Calculated properties

amorphous oxide of In and Zn in the atomic ratio 1:3, In atom (bonded to 6 O; 3.87 Å from the defect) at interstitial H (charge -1; as a hydroxyl; nearest metals Zn at 2.5 Å, Zn at 2.6 Å, Zn at 2.7 Å, Zn at 2.7 Å and Zn at 2.8 Å) / LAK on r2SCAN geometries (remark: such values missed their lab check, which had only other elements; a learned potential made the glass; it may ionize in a larger cell; metals trap two of the electrons, and in HSE06 such forms are almost never as stable as charge +1; includes a lasting rearrangement of the glass) / ¹¹⁵In C_Q 136 MHz
otherwise H-saturated Ge(001)(2×1), reaction Si(SiH3)4(g) → Si(SiH3)3* + SiH3* (dissociative adsorption) at the two atoms of one dimer (bare Ge and bare Ge), surface cell area 2.56 nm² / r2SCAN+rVV10 (remark: not checked against measurements) / reactant adsorption energy (negative if bound) -0.61 eV / energy change on going from the separated reactants to the product -2.28 eV
alpha-AlF₃ (01-12), 6-fold coordinated site, reaction Al* + 3 F* + HCl(g) → Al vacancy + AlF2Cl(g) + HF(g) at a top Al atom (originally bonded to 6 F), surface unit cell of 1.92 nm² / ωB97M-V//r2SCAN+rVV10 (remark: r2SCAN+rVV10 missed its lab check on which materials etch) / total reaction energy per atom removed 5.73 eV
monoclinic ZrO2 [P21/c], Y on Zr's site next to interstitial H, charge -1, spin 1/2, about C1 symmetry, nucleus: Zr with 7 O at 2.08 to 2.26 Å, 3.24 Å from the atom with the most spin / PBEsol on HSE06 geometries (remark: not checked against measurements; this charge is never the stable one) / quadrupolar coupling constant of ⁹¹Zr -14.2 MHz
4H-SiC, (Cl_C–P_Si) defect complex, 4H polytype, charge -1, spin 1/2, on the hexagonal site of C and the quasi-cubic site of Si, about C1 symmetry, nucleus: C with 4 Si at 1.83 to 1.89 Å, 1.83 Å from the atom with the most spin / r2SCAN on HSE06 geometries / spin-up minus spin-down electron count in the atom's Voronoi cell 0.032 electrons
a Si vacancy near the interface of Si4O5N2 on Si(001), 0.6 Å into the Si from interface 2, at a site bonded to 2 O + 2 Si / hybrid DFT (HSE06) (remark: one site in one model; includes a wider rearrangement of the stack; the carrier is trapped on other atoms nearby; its rebonding leaves an atom further out short of a bond; this method missed its lab check) / U_eff = E(q+1) + E(q−1) − 2E(q) at q = +1 -0.41 eV
zinc-blende ZnS, Mnᵢ, lowest-energy structure on the migration pathway / hybrid DFT (HSE06) (remark: not checked against measurements) / isotropic elastic dipole in charge state +2 with the Fermi level at the VBM (positive for lattice expansion) 12.0 eV
rhombohedral BaTiO3 [R3m], Ca on Ti's site, with the pure elements as reservoirs / r2SCAN with HSE06 band edges (remark: not checked against measurements) / formation energy with the Fermi level at midgap 3.47 eV / favoured charge state with the Fermi energy at the middle of the band gap -2 e